Compound	Method	Remark	Static dielectric constant
non-crystalline La-Al-Zr-O (cation ratio La:Al:Zr = 53:41:6)	r2SCAN	a learned potential made the glass	20.7
non-crystalline Si-Ti-B-P-O (cation ratio Si:Ti:B:P = 72:12:8:8)	r2SCAN	a learned potential made the glass	4.65
amorphous Sn65W20Ga15 oxide	r2SCAN	a learned potential made the glass	13.7
non-crystalline Al-Si-Hf-O (cation ratio Al:Si:Hf = 64:24:12)	r2SCAN	a learned potential made the glass	8.68
amorphous In62Zn24Si14 oxide	r2SCAN	a learned potential made the glass	12.9
amorphous Sn59Ge30W11 oxide	r2SCAN	a learned potential made the glass	12.1
non-crystalline (Zr<sub>0.9</sub>Ge<sub>0.05</sub>Te<sub>0.05</sub>)O<sub>2</sub>	r2SCAN	a learned potential made the glass	21.9
non-crystalline arsenic-selenium (21 at.% As and 79 at.% Se)	r2SCAN	a learned potential made the glass	8.81
non-crystalline Al-Si-Li-O (cation ratio Al:Si:Li = 50:30:20)	r2SCAN	a learned potential made the glass	6.75
non-crystalline Zn-Al-Sn-O (cation ratio Zn:Al:Sn = 74:18:8)	r2SCAN	a learned potential made the glass	11.7
non-crystalline Ba-doped Ta<sub>2</sub>O<sub>5</sub> (6 cation % Ba)	r2SCAN	a learned potential made the glass	17.4
non-crystalline Sn-Mg-Hf-In-O (cation ratio Sn:Mg:Hf:In = 54:25:16:5)	r2SCAN	a learned potential made the glass	14.4
non-crystalline germanium-arsenic-antimony-tellurium (22 at.% Ge, 18 at.% As, 21 at.% Sb and 39 at.% Te)	r2SCAN	a learned potential made the glass	27.8
amorphous Si75Ge25 oxide	r2SCAN	a learned potential made the glass	4.10
amorphous Si53Mg34Y13 oxide	r2SCAN	a learned potential made the glass	7.67
non-crystalline P-doped SiO<sub>2</sub> (19 cation % P)	r2SCAN	a learned potential made the glass	4.05
amorphous Zr92Hf8 oxynitride with 8% N	r2SCAN	a learned potential made the glass	25.9
amorphous Hf77Mg23 oxynitride with 5% N	r2SCAN	a learned potential made the glass	18.1
non-crystalline HZO (Hf:Zr = 63:37)	r2SCAN	a learned potential made the glass	20.4
non-crystalline Hf<sub>31</sub>La<sub>3.8</sub>Al<sub>3</sub>O<sub>42.3</sub>N<sub>19.9</sub>	r2SCAN	a learned potential made the glass	22.7
non-crystalline Si-P-Na-Ba-O (cation ratio Si:P:Na:Ba = 61:21:12:6)	r2SCAN	a learned potential made the glass	5.07
non-crystalline germanium-arsenic-phosphorus-tellurium (40 at.% Ge, 20 at.% As, 9 at.% P and 31 at.% Te)	r2SCAN	a learned potential made the glass	27.3
amorphous Sn55Ga32In13 oxide	r2SCAN	a learned potential made the glass	12.9
non-crystalline Si<sub>23.8</sub>B<sub>10.4</sub>Ba<sub>4.2</sub>O<sub>49.9</sub>N<sub>11.7</sub>	r2SCAN	a learned potential made the glass	5.97
amorphous Hf54Si24Al11Mg11 oxide	r2SCAN	a learned potential made the glass	12.3
non-crystalline Si<sub>0.873</sub>N<sub>0.127</sub>:H (37 at.% H, 2.044 g/cm3)	r2SCAN	a learned potential made the glass	11.1
non-crystalline Si-doped La<sub>2</sub>O<sub>3</sub> (20 cation % Si)	r2SCAN	a learned potential made the glass	22.4
amorphous Si51B49 oxynitride with 32% N	r2SCAN	a learned potential made the glass	4.67
non-crystalline Hf<sub>24.1</sub>Zr<sub>9.6</sub>La<sub>4.6</sub>O<sub>36.4</sub>N<sub>25.3</sub>	r2SCAN	a learned potential made the glass	26.0
non-crystalline Hf-Al-Ti-Sr-O (cation ratio Hf:Al:Ti:Sr = 52:24:18:6)	r2SCAN	a learned potential made the glass	16.1
non-crystalline ITZO (Sn:In:Zn = 45:38:17)	r2SCAN	a learned potential made the glass	15.4
non-crystalline (Al<sub>0.74</sub>La<sub>0.26</sub>)<sub>2</sub>O<sub>3</sub>	r2SCAN	a learned potential made the glass	13.5